When hexagonal intermetallic Ir4Co5Ni (space group P-6m2, No. 187) is calculated with MACE-MPA-0 (machine-learned potential), the G_H is 124.0 GPa, the Young's modulus (Voigt–Reuss–Hill average) is 321.8 GPa, the C11 is 504.5 GPa, the C12 is 208.3 GPa, the C13 is 147.6 GPa and the C33 is 394.5 GPa. We ran PET-MAD-S 1.6 (machine-learned potential) on monoclinic intermetallic PdAuCu3 (space group C2/c, No. 15) and found that its G_H is 48.09 GPa, its Young's modulus (Voigt–Reuss–Hill average) is 129.6 GPa, its polycrystalline Poisson's ratio ν (Hill average) is 0.347, its longitudinal wave speed c_L in a polycrystal is 4.103 km s⁻¹, its transverse wave speed c_T in a polycrystalline solid is 1.986 km s⁻¹ and its Debye temperature Θ_D from the average sound velocity is 279.4 K. When monoclinic Au3Bi3Te5Se (space group Cm, No. 8) is calculated with DFT-r2SCAN (remark: doubtful: the cells may differ in a second way, such as a distortion that only some of them made, so their differences needn't come from the stated change), the G_H is 10.08 GPa and the Young's modulus (Voigt–Reuss–Hill average) is 26.78 GPa. When tetragonal copper aluminum bromide CuAlBr4 (space group I-4, No. 82) (in the unit cell of CuGaBr4) is calculated with DFT-PBEsol, the G_H is 6.69 GPa, the Young's modulus (Voigt–Reuss–Hill average) is 15.80 GPa, the C11 is 13.45 GPa, the C12 is 1.26 GPa and the C13 is 7.99 GPa. We ran MACE-MPA-0 (machine-learned potential) on tetragonal intermetallic Rb2Ga2PbSn (space group P4mm, No. 99) and found that its G_H is 7.94 GPa, its Young's modulus (Voigt–Reuss–Hill average) is 19.93 GPa, its C11 is 24.75 GPa, its C12 is 10.82 GPa, its C13 is 8.17 GPa and its C33 is 19.82 GPa. When orthorhombic calcium rhodium selenide CaRhSe3 (space group Cmcm, No. 63) is calculated with SevenNet-l3i5 (machine-learned potential), the G_H is 14.98 GPa, the Young's modulus (Voigt–Reuss–Hill average) is 41.34 GPa, the polycrystalline Poisson's ratio ν (Hill average) is 0.379, the longitudinal wave speed c_L in a polycrystal is 3.641 km s⁻¹, the transverse wave speed c_T in a polycrystalline solid is 1.605 km s⁻¹ and the Debye temperature Θ_D from the average sound velocity is 193.4 K. We ran PET-OMat-S (machine-learned potential) on MoGa12 (space group Im-3) and found that its G_H is 9.10 GPa, its Young's modulus (Voigt–Reuss–Hill average) is 20.62 GPa, its C11 is 30.11 GPa, its C12 is -1.02 GPa, its C44 is 6.26 GPa and its polycrystalline Poisson's ratio ν (Hill average) is 0.133. We ran Stillinger-Weber (force field) on trigonal cadmium mercury zinc telluride CdHg3Zn4Te8 (space group P3m1, No. 156) and found that its G_H is 18.07 GPa, its Young's modulus (Voigt–Reuss–Hill average) is 48.19 GPa, its C11 is 78.88 GPa, its C12 is 38.19 GPa, its C13 is 32.41 GPa and its C33 is 71.57 GPa.